DFT results

## VSnS4 (Cmmm)
DFT-PBEsol results
DOS within ~0.2 eV of EF: 0.394 states/eV per atom
spin polarization near the Fermi level: 64.11 %
largest local spin magnetic moment μ_spin: 1.099 μB

## TaVS5 (Pmm2)
optB88-vdW results
DOS within ~0.2 eV of EF: 0.282 states/eV per atom

## CoCuIn (P3m1)
DFT (r2SCAN) results
DOS within ~0.2 eV of EF: 0.528 states/eV per atom
mean Fermi speed: 4.892 10⁵ m/s
spin polarization near the Fermi level: -53.87 %
largest local spin magnetic moment μ_spin: 1.825 μB

## FeCrO4, sheet, -1.5% uniaxial strain in its plane, at right angles to a shortest lattice vector
DFT-PBEsol results
DOS within ~0.2 eV of EF: 1.104 states/eV per atom
spin polarization near the Fermi level: -23.11 %
largest local spin magnetic moment μ_spin: 1.932 μB
ΔE vs. the undeformed cell: 1.779 meV per atom
uniaxial membrane stress (negative in compression): -1.442 N/m

## WC (tungsten carbide) (P6_3mc)
DFT-PBE results
DOS within ~0.2 eV of EF: 0.247 states/eV per atom
mean Fermi speed: 3.347 10⁵ m/s
shear modulus (VRH average): 64.42 GPa
Young's modulus (Voigt–Reuss–Hill average): 178.8 GPa
C11: 335.9 GPa
C12: 180.8 GPa
experiment: WC (P-6m2): shear modulus 270 GPa (298 K), Young's modulus 720 GPa (298 K)

## CoClI, sheet
DFT-PBEsol results
DOS within ~0.2 eV of EF: 1.797 states/eV per atom
spin polarization near the Fermi level: -67.45 %
largest local spin magnetic moment μ_spin: 2.146 μB

## beta′-AgZn (Pm-3m), +0.75% shear strain between [001] and [110]
DFT-PBEsol results
DOS within ~0.2 eV of EF: 0.240 states/eV per atom
mean Fermi speed: 14.16 10⁵ m/s
ΔE vs. the undeformed cell: 0.067 meV per atom
shear component of the stress tensor: 0.328 GPa

## RuCoPtAg (Pmmm), at 1.5 GPa
LDA (VWN) results
DOS within ~0.2 eV of EF: 1.627 states/eV per atom
mean Fermi speed: 2.523 10⁵ m/s
spin polarization near the Fermi level: -18.79 %
largest local spin magnetic moment μ_spin: 1.500 μB